Simulation summary

| Formula | Symmetry | Theory | Remark | E_form [eV per atom] |
|---|---|---|---|---|
| ZrNbO4 | R-3m, No. 166 | SevenNet-l3i5 (machine-learned potential) | - | -2.74 |
| MnIrO4 | P2/m | DFT (LDA) | doubtful: it includes the strain energy of another functional's geometry | -1.35 |